DFT results

Calculations on Th$_4$Ge$_3$ (space group #220) with r2SCAN yield a pressure coefficient of the highest zone-center phonon frequency of 2.93 cm⁻¹ per GPa, a −∂ln ω/∂ln V of the highest-frequency phonon at Γ of 1.33, a pressure coefficient of the highest-frequency Raman mode of 2.93 cm⁻¹ per GPa, a lowest mode Grüneisen parameter among Γ-point phonons above 50 cm⁻¹ of 0.63, a bulk modulus B under hydrostatic conditions of 85 GPa and a highest Γ-point phonon frequency without LO–TO splitting of 187 cm⁻¹.
Calculations on MgIn2S4 (space group Fd-3m) with r2SCAN yield a volumetric mass density of 4.03 g/cm³, an energy above the convex hull of competing phases of -10 meV per atom and a cohesive energy per atom of 3.66 eV atom⁻¹. Experiment gives it a density of 4.132 g/cm³ (spinel, X-ray density).